formula; space group; system; method; result
CaGeO3 perovskite; Pnma; lead substituting for germanium (Pb(Ge)), 1 out of 8; DSH; "computed largest gap near E_F 4.722 eV; computed energy gap between occupied and unoccupied states 4.722 eV"
Al5Co; I4/mcm; neutral missing cobalt atom (V(Co)), cell size N_atoms = 24; PBEsol; DOS near E_F (about ±0.4 eV) 0.357 states/eV per atom